First-principles data

We ran LAK on r2SCAN geometries on an O atom (neighbours Ga at 1.82 Å (which has 4 O), Ga at 1.87 Å (4 O), Ga at 2.19 Å (5 O); 2.62 Å from the defect) at an O vacancy (charge +2; the missing O was bonded to 2 Ga and 1 Zn; nearest metals Ga at 1.6 Å, Ga at 2.4 Å, Zn at 2.7 Å, Ga at 3.0 Å and Ga at 3.5 Å) in amorphous mixed oxide of indium, gallium and zinc in the atomic proportions 1:4:1 (remark: such values missed their lab check; a learned potential made the glass; includes a lasting rearrangement of the glass) and found that its quadrupole coupling C_Q of ¹⁷O is 5.74 MHz and its field-gradient asymmetry η is 0.17.
We ran HSE06 ΔSCF on r2SCAN+rVV10 geometries on a surface Y atom (bonded to 5 O, and to O of the adsorbate; 1.4 Å below the adsorbate-free surface's top heavy atom) beside reacted acetylacetone (enol) (split into C5H7O2 (on Y) and H (on O)) on fluorinated (111) surface of cubic bixbyite Y2O3 with 3.1 bridging F atoms per nm² (θ = 0.52 nm⁻²) (remark: its lab check passed, but had no case like this; its calibration, in a metal, may not carry over; other products may be lower; less sure for a transition metal in a compound) and found that its core-level Y 3d5/2 binding energy (from the vacuum level of the adsorbate-free surface, calibrated to one measured line) is 161.49 eV.
We ran LDA on a parallel WSi2N4 bilayer sliding from AbBcBbA BcCaCcB to AbBcBbA CaAbAaC stacking (biaxial strain of +2%, stacking sequence read from the bottom up, capital letters denote anions) (remark: not checked against measurements) and found that its 2D elastic constant C11 of one layer is 512.2 N/m and its 2D elastic constant C12 of one layer is 132.6 N/m.
When the etch step (*Ge)GeF3 + H2O(g) → *GeH + GeF3(OH)(g) (H2O breaking the last Ge-Ge back bond; once the site has reacted with 2 HF) on Ge(111) with a monolayer of H (one on each outermost Ge atom) (1.25 nm² surface cell) is calculated with RPBE//r2SCAN+rVV10 (remark: r2SCAN+rVV10 missed its lab check on barriers; may include the relief of strain in an etched pit), the reverse barrier (from the adsorbed products) is 1.40 eV.
When a C atom (bonded to 3 H and C; one of 2 alike) of intact adsorbed AlMe2(OiPr) on bare (0001)-oriented β-Si3N4 surface (θ = 0.67 nm⁻²) is calculated with r2SCAN on r2SCAN+rVV10 geometries (remark: the surface is metastable, as it has a lower form; at best metastable, as a reacted form is lower), the Bader charge of C (ground state) is 0.06 e, the Bader charge of C (with the core hole, counting its charge) is -1.09 e, the adsorbate's gain of Bader electrons with the core hole (which overstates the charge transfer) is 0.11 and the range of the initial-state C 1s shifts over the like atoms (highest less lowest) is 0.14 eV.
We ran optB86b-vdW on r2SCAN geometries on solute Al atoms in hafnium carbide (Fm-3m) (rich limits from the elemental reference phases or the onset of spontaneous vacancy formation, neglecting secondary compound phases) (remark: not checked against measurements) and found that its equilibrium activation energy of diffusion as an interstitial, from its most stable site (Hf-rich) is 5.14 eV and its equilibrium activation energy of diffusion as an interstitial, from its most stable site (C-rich) is 6.56 eV.
When the Re_W-Cl_Se associate in 2H-tungsten diselenide (2H polytype, at the measured lattice, charge 0, atom: Re with 5 Se at 2.44 to 2.51 Å and 1 Cl at 3.15 Å, part of the defect) is calculated with r2SCAN ΔSCF (remark: such values missed their lab check, which had only other elements; the frozen core may make Re's shifts too large), the core-level Re 4f binding-energy shift (relative to Re on W's site at charge +1) is -1.38 eV, the initial-state part of the Re 4f shift (relative to Re on W's site at charge +1) is -1.38 eV and the final-state (screening) part of the Re 4f shift (relative to Re on W's site at charge +1) is 0.00 eV.
When the HOCl + SiH2(OH)(SbH2) reaction yielding HCl + SiH2(OH)(OSbH2) in water (1 mol dm⁻³ in pure water, undissociated forms, no explicit solvent) is calculated with r2SCAN-D4/SMD//B3LYP-D4 (remark: checked against only a few measurements), the Gibbs energy of reaction at 25 °C is -332.7 kJ/mol.